crystal  symmetry  functional  result
Ba3NiRu2O9  P63/mmc  r2SCAN+U  Ru quadrupolar coupling constant CQ (absolute value) 10.7 MHz; maximum ruthenium nuclear quadrupole resonance (NQR) frequency 3.18 MHz
TaNiRuRh  Pmmm  DFT-r2SCAN  Ni quadrupolar coupling constant CQ (absolute value) 1.39 MHz; maximum nickel nuclear quadrupole resonance (NQR) frequency 0.727 MHz; main component Vzz of the EFG tensor at Ru -4.76 ×10²¹ V/m²; η of the EFG at Ru 0.96; Ru quadrupolar coupling constant CQ (absolute value) 52.9 MHz; maximum ruthenium nuclear quadrupole resonance (NQR) frequency 14.1 MHz
CrZn2Ga  P4/mmm  DFT-r2SCAN  Zn quadrupolar coupling constant CQ (absolute value) 6.81 MHz; maximum zinc nuclear quadrupole resonance (NQR) frequency 1.99 MHz; main component Vzz of the EFG tensor at Ga 4.43 ×10²¹ V/m²; η of the EFG at Ga 0.19; Ga quadrupolar coupling constant CQ (absolute value) 18.3 MHz; maximum gallium nuclear quadrupole resonance (NQR) frequency 9.21 MHz
K2Hg2HfI6  C2/m  r2SCAN+rVV10  Hf quadrupolar coupling constant CQ (absolute value) 138 MHz; maximum hafnium nuclear quadrupole resonance (NQR) frequency 29.6 MHz